Computed values

| formula | space group | system | theory | remark | result |
|---|---|---|---|---|---|
| CoPd5GeSi2 | Amm2 | - | DFT-PBEsol | - | elastic Debye temperature 310.3 K |
| BaAu2Sn2 | P21/m | - | PET-OMat-S (machine-learned potential) | - | formation energy -0.62 eV/atom |
| Al1 Co6 Cu3 W2 | I4mm, tetragonal | - | DFT-HSE06 | doubtful: the cell isn't fully relaxed | density of states within about 0.4 eV of the Fermi level 0.327 states/eV per atom; spin polarisation near the Fermi level -5.16 %; largest spin moment on one atom 1.958 μB |
| Cu1 Ga1 La1 Ni1 | R3m, rhombohedral | uniaxial [1-100] strain of -1.5% | HSE03 | - | calculated band gap 0.00 eV |